At the PBEsol ΔSCF on r2SCAN+rVV10 geometries level, a surface O atom (bonded to 3 Hf; 3.9 Å below the adsorbate-free surface's top heavy atom) beside intact adsorbed ZrCp(NMe2)3 on amorphous HfO2 surface at a coverage of 6.7 OH per nm² (adsorbate coverage of 0.84 per nm²) (remark: its lab check passed, but had no case like this; one small patch, and a learned potential made the glass; a bond of the surface opens) shows a BE(O 1s) relative to E_vac of the surface prior to adsorption (single-line experimental calibration) of 534.38 eV and an O 1s CLS relative to the substrate component of -0.13 eV.
At the HSE06 ΔSCF on r2SCAN+rVV10 geometries level, a surface O atom (bonded to H and Al, and to Si of the adsorbate; donating an H bond to I; 0.3 Å below the adsorbate-free surface's top heavy atom) beside reacted SiI4 (split into I3Si (on O) and I (with no bond to the surface)) on amorphous Al2O3 surface at a coverage of 7.2 OH per nm² (adsorbate coverage of 0.90 per nm²) (remark: its lab check passed, but had no case like this; one small patch, and a learned potential made the glass; the surface is metastable, as it has a lower form; other products may be lower) shows a BE(O 1s) relative to E_vac of the surface prior to adsorption (single-line experimental calibration) of 538.02 eV and an O 1s CLS relative to the substrate component of 2.03 eV.
According to PBEsol ΔSCF on r2SCAN+rVV10 geometries, an O atom (in a molecule with no bond to the surface; bonded to C) of intact adsorbed CF3COOH on amorphous SiO2 surface with Si-CH3 species at an areal density of 4.1 nm⁻² (adsorbate coverage of 0.69 per nm²) (remark: its lab check passed, but had no case like this; one small patch, and a learned potential made the glass) has a BE(O 1s) relative to E_vac of the surface prior to adsorption (single-line experimental calibration) of 537.71 eV and an O 1s CLS relative to the substrate component of 0.40 eV.